- 4H-silicon carbide, pair made of magnesium on the silicon site and vanadium on the silicon site, 4H polytype, charge 0, spin 1/2, on the hexagonal site of Si and the quasi-cubic site of Si, about C1 symmetry, nucleus: C with 4 Si at 1.88 to 1.90 Å, 2.89 Å from the atom with the most spin: PBEsol on HSE06 geometries isotropic ¹³C hyperfine coupling constant 8.26 MHz, dipolar ¹³C hyperfine coupling constant T (A∥ = a_iso + 2T) 8.79 MHz, ∫(ρ↑ − ρ↓) dV over the atom's Voronoi cell 0.079 electrons